DFT results

According to TASK on r²SCAN geometries, InAlP2 (P-4m2) with 1.56% S substitution for P (3.4×10²⁰ cm⁻³) (ordered alloy phase, periodic dopants in the neutral charge state, undoped r2SCAN lattice vectors, spin-orbit effects omitted) (remark: the same calculation in HSE06 missed its lab check) has an optical effective mass (undoped host with as many electrons in rigid bands) of 0.504 m_e and a unscreened plasma energy (undoped host with as many electrons in rigid bands) of 0.965 eV.